hafnium titanium nitride (Hf2Ti2N3) (C2/m, monoclinic), (001) surface, 15.2 Å thick by optB88-vdW -> E_vac − EF 3.10 eV
intermetallic In2Au2Sn (P-3m1, trigonal), (0001) surface, 12.8 Å thick by PBEsol (remark: doubtful) -> E_vac − EF 4.05 eV
intermetallic Ti2Pt2InBi (I-42d, tetragonal), (110) surface, 6.6 Å thick by r²SCAN -> E_vac − EF 4.21 eV
intermetallic MgLaPd2Al (P4/nmm, tetragonal), (100) surface, 6.4 Å thick by WC -> E_vac − EF 3.21 eV
vanadium chromium manganese germanide (VCrMnGe) (F-43m, cubic), (110) surface, 8.1 Å thick by PBEsol (remark: doubtful) -> E_vac − EF 4.68 eV
intermetallic Pd8Cu2In (C2/m, monoclinic), (100) surface, 19.8 Å thick by r2SCAN+SOC -> E_vac − EF 4.79 eV
intermetallic ScTa2Ru (Immm, orthorhombic), (010) surface, 9.0 Å thick by LDA -> E_vac − EF 4.54 eV
intermetallic CaMgAu2 (P4/mmm, tetragonal), (110) surface, 7.2 Å thick by PBEsol -> E_vac − EF 3.39 eV
titanium molybdenum carbide (TiMoC), (11-20) film, thickness ≈ 8 Å, Al substituted for the outermost Ti by optB88-vdW -> E_vac − EF 4.28 eV
ordered HfTa0.5Nb0.5O4 (Cmm2, orthorhombic), (010) surface, 10.2 Å thick by HSE12s (remark: doubtful: a label or description may not fit the structure that was computed) -> E_vac − EF 3.40 eV
intermetallic IrSn4, (100) film, thickness ≈ 13 Å, Ge substituted for the outermost Sn by HSE06 -> E_vac − EF 4.52 eV
Ta2InSe2S2 (Imm2), (100) surface, 6.8 Å film by PBEsol (remark: doubtful) -> E_vac − EF 4.44 eV
intermetallic Mn3Co (Fm-3m, cubic), (110) surface, 6.0 Å thick by r2SCAN+rVV10 -> E_vac − EF 4.34 eV
intermetallic NiBi2 (Pa-3, cubic), (001) surface, 9.7 Å thick by LDA -> E_vac − EF 4.11 eV
Ra2AuO3 (Immm), (001) surface, 6.7 Å film by PBEsol -> E_vac − EF 1.53 eV
cesium tantalum bromide (Cs2TaBr6) (P-3m1, trigonal), (0001) surface, 6.3 Å thick by PBEsol -> E_vac − EF 3.50 eV